First-principles data

Compound & Case & Functional & Remark & Result \\
\hline
near-interface O vacancy in SiO$_{2}$/GaN(1-100) & site in the amorphous SiO$_{2}$ film, 2.3 Å off interface 1, CN = 2 (Si) & HSE06 hybrid DFT & one site in one model; a metastable level; this method missed its lab check & transition level above valence band of amorphous SiO2 (+1/0) 1.89 eV; transition level below conduction band of amorphous SiO2 (+1/0) 5.58 eV \\
V_Si near the SiO$_{2}$/4H-SiC(11-20) interface & 4-fold C-coordinated site in 4H-SiC, 6.8 Å away from interface 1 & HSE06 hybrid DFT & one site in one model; the defect moves or rebonds away from this site; this method missed its lab check & transition level above valence band of amorphous SiO2 (+1/0) 4.50 eV; transition level below conduction band of amorphous SiO2 (+1/0) 2.97 eV; transition level above valence band of 4H-SiC (0/-1) 2.14 eV; transition level below conduction band of 4H-SiC (0/-1) 0.99 eV; transition level above valence band of amorphous SiO2 (0/-1) 4.52 eV; transition level below conduction band of amorphous SiO2 (0/-1) 2.95 eV \\